amorphous InGaZnO4 of low density (5.53 g/cm³), O atom (bonded to 1 In, 1 Ga and 1 Zn; 3.37 Å from the defect) at interstitial H (charge +1; as a hydroxyl; nearest metals Ga at 2.3 Å, In at 2.8 Å, In at 2.9 Å, In at 3.2 Å and In at 3.3 Å) | HSE06 on r2SCAN geometries (remark: such values missed their lab check; a learned potential made the glass) | ¹⁷O C_Q: 4.46 MHz